DFT-HSE06 predicts that ZnAlAsSe in R3m, no. 160 has a HSE06 minimum same-k energy spacing from the lowest conduction band to the next near the conduction band minimum (up to 5 eV) of 0.81 eV.

DFT-HSE06 gives Mg4Se3S in R-3m, no. 166 a HSE06 minimum same-k energy spacing from the lowest conduction band to the next near the conduction band minimum (up to 5 eV) of 1.22 eV and a HSE06-calculated limited DOS effective mass of electrons of 0.65 m0.

DFT-HSE06 predicts that PtGeS in Pca21 (carriers: electrons) has a HSE06 minimum same-k energy spacing from the lowest conduction band to the next near the conduction band minimum (up to 5 eV) of 0.23 eV and a HSE06-calculated limited DOS effective mass of electrons of 0.45 m0.

DFT-HSE06 predicts that InGeSe in R-3m, no. 166 (carriers: both) has a HSE06 minimum same-k energy spacing from the lowest conduction band to the next near the conduction band minimum (up to 5 eV) of 0.87 eV, a minimum effective mass of holes over all directions at the HSE06 level of 0.09 m0, a largest eigenvalue of the HSE06 hole effective mass tensor of 1.11 m0, an assured hole DOS mass m_dh calculated with the HSE06 hybrid functional of 0.42 m0, a valence band complexity factor N_v*K* from HSE06 of 2.6 and an assured p-type complexity factor at the HSE06 level of 2.6.

DFT-HSE06 predicts that KNbSe2 in P63/mmc, no. 194 has a HSE06 minimum same-k energy spacing from the lowest conduction band to the next near the conduction band minimum (up to 5 eV) of 0.02 eV and a HSE06-calculated limited DOS effective mass of electrons of 2.11 m0.

DFT-HSE06 gives Si6As8Se3 in P3m1, no. 156 a HSE06 minimum same-k energy spacing from the lowest conduction band to the next near the conduction band minimum (up to 5 eV) of 0.46 eV and a HSE06-calculated limited DOS effective mass of electrons of 0.41 m0.

DFT-HSE06 gives LuCuZnTe3 in R3m a HSE06 minimum same-k energy spacing from the lowest conduction band to the next near the conduction band minimum (up to 5 eV) of 1.40 eV and a HSE06-calculated limited DOS effective mass of electrons of 1.49 m0.

DFT-HSE06 predicts that orthorhombic Sb2Se3 in Pnma, no. 62 (carriers: electrons) has a HSE06 minimum same-k energy spacing from the lowest conduction band to the next near the conduction band minimum (up to 5 eV) of 0.00 eV.

DFT-HSE06 gives Hf3OS5 in Cm, no. 8 (carriers: electrons) a HSE06 minimum same-k energy spacing from the lowest conduction band to the next near the conduction band minimum (up to 5 eV) of 0.46 eV and a HSE06-calculated limited DOS effective mass of electrons of 0.98 m0.

DFT-HSE06 predicts that In2Se3 in P63mc, no. 186 (carriers: both) has a HSE06 minimum same-k energy spacing from the lowest conduction band to the next near the conduction band minimum (up to 5 eV) of 0.00 eV, a minimum effective mass of holes over all directions at the HSE06 level of 0.31 m0, a largest eigenvalue of the HSE06 hole effective mass tensor of 3.19 m0, an assured hole DOS mass m_dh calculated with the HSE06 hybrid functional of 3.42 m0, a valence band complexity factor N_v*K* from HSE06 of 9.1 and an assured p-type complexity factor at the HSE06 level of 9.1.

DFT-HSE06 predicts that NaYZn2Te4 in P-3m1, no. 164 has a HSE06 minimum same-k energy spacing from the lowest conduction band to the next near the conduction band minimum (up to 5 eV) of 0.85 eV and a HSE06-calculated limited DOS effective mass of electrons of 1.08 m0.

DFT-HSE06 predicts that AsSe in P21/c (carriers: electrons) has a HSE06 minimum same-k energy spacing from the lowest conduction band to the next near the conduction band minimum (up to 5 eV) of 0.71 eV and a HSE06-calculated limited DOS effective mass of electrons of 0.67 m0.